Within DD-r2SCANH, Mo at the Ti position in zinc orthotitanate (P4₃22, no. 95) (1/4 substitution) (remark: doubtful) is found to have a calculated widest gap in the density of states around EF of 2.385 eV. Experimentally, undoped Zn2TiO4 (cubic inverse spinel, Fd-3m) has an optical gap of 3.44 eV (direct Tauc plot, phase assigned within multiphase powder, diffuse reflectance Tauc plot).
monoclinic indium niobate was studied in mBJ, where its calculated widest gap in the density of states around EF equals 4.343 eV and its calculated ε(lowest unoccupied) − ε(highest occupied) equals 4.343 eV.
Cd at the K position in potassium iodate (R3c, no. 161) (1/6 substitution) was studied in DFT-HSE06, where its calculated widest gap in the density of states around EF equals 3.536 eV and its calculated ε(lowest unoccupied) − ε(highest occupied) equals 0.000 eV. As measured, undoped KIO3 (P1) has an optical gap of 4.02 eV (single crystal, 298 K, optical absorption edge).
Within DFT-HSE06, Pb at the Zn position in wurtzite zinc selenide (1/18 substitution) is found to have a calculated widest gap in the density of states around EF of 1.589 eV and a calculated ε(lowest unoccupied) − ε(highest occupied) of 1.589 eV. Experiment gives undoped ZnSe (wurtzite, P63mc) a band gap of 2.8 eV.